Simulation summary

optB88-vdW//rev-vdW-DF2 run on reaction N2H4* → 2 NH2* on Ru(0001) precovered with 0.6 cymene per nm², 1.59 nm² cell, cymene: p-cymene (remark: the same calculation in rev-vdW-DF2 missed its lab check on clean surfaces' barriers; any barrier to entering the layer is left out) finished: transition-state energy referenced to the vapor-phase reactant = -1.18 eV